1. MoSi7C8 (P3m1), B substituting for C (site 2 of 8), 12.5% B: PBEsol+DMFT largest lasting moment of a d shell in the paramagnet 0.116 μB, largest instantaneous moment of a d shell 1.737 μB
2. titanium(II) oxide (TiO) (No. 189), Ti-site Ge (6-fold site), 1 out of 18: PBEsol+DMFT largest lasting moment of a d shell in the paramagnet 0.079 μB, largest instantaneous moment of a d shell 1.468 μB
3. O4 Ti1 W1 (No. 119): PBEsol+DMFT largest lasting moment of a d shell in the paramagnet 0.051 μB, largest instantaneous moment of a d shell 1.241 μB
4. C2 Hf1 Ti1 (No. 160): PBEsol+DMFT largest lasting moment of a d shell in the paramagnet 0.041 μB, largest instantaneous moment of a d shell 1.477 μB
5. TiW2CrN2 (P4mm), (110) surface, 4.2 Å film: PBEsol+DMFT largest lasting moment of a d shell in the paramagnet 0.198 μB, largest instantaneous moment of a d shell 1.899 μB, mass enhancement of the quasiparticles 1.166
6. Ni2 W1 (No. 71): PBEsol+DMFT largest lasting moment of a d shell in the paramagnet 0.054 μB, largest instantaneous moment of a d shell 1.046 μB, mass enhancement of the quasiparticles 1.206
7. RbCrSnSe4 (Pm): PBEsol+DMFT largest lasting moment of a d shell in the paramagnet 3.243 μB, largest instantaneous moment of a d shell 3.451 μB
8. Ge1 Mn2 (No. 139), (001) face, 6.1 Å thick layer: PBEsol+DMFT largest lasting moment of a d shell in the paramagnet 2.609 μB, largest instantaneous moment of a d shell 3.005 μB
9. Co3 Fe1 Sc2 (No. 166), Sc-site Hf, 1 out of 8: PBEsol+DMFT largest lasting moment of a d shell in the paramagnet 1.450 μB, largest instantaneous moment of a d shell 2.176 μB
10. HfFe5 (F-43m), Ni substituting for Fe (16-fold site), 1 in 20: PBEsol+DMFT largest lasting moment of a d shell in the paramagnet 2.505 μB, largest instantaneous moment of a d shell 2.752 μB
11. Fe4 Hf1 Zr1 (No. 216), neutral Hf monovacancy, 24-atom supercell: PBEsol+DMFT largest lasting moment of a d shell in the paramagnet 1.200 μB, largest instantaneous moment of a d shell 2.128 μB
12. Mn2RuZnN (P4/mmm), In substituting for Zn, 1 in 8: PBEsol+DMFT largest lasting moment of a d shell in the paramagnet 2.397 μB, largest instantaneous moment of a d shell 2.886 μB
13. Au1 Cr1 Hf1 Si2 (No. 119): PBEsol+DMFT largest lasting moment of a d shell in the paramagnet 2.723 μB, largest instantaneous moment of a d shell 3.146 μB
14. Ba1 Nb7 O9 (No. 123): PBEsol+DMFT largest lasting moment of a d shell in the paramagnet 0.100 μB, largest instantaneous moment of a d shell 1.578 μB
15. MgMnCu2S4 (I-42m), (100) surface, 8.0 Å film: PBEsol+DMFT largest lasting moment of a d shell in the paramagnet 4.299 μB, largest instantaneous moment of a d shell 4.357 μB
16. Si6 Ti7 V3 (No. 189), vanadium-site Mo, 1 out of 6: PBEsol+DMFT largest lasting moment of a d shell in the paramagnet 0.756 μB, largest instantaneous moment of a d shell 2.041 μB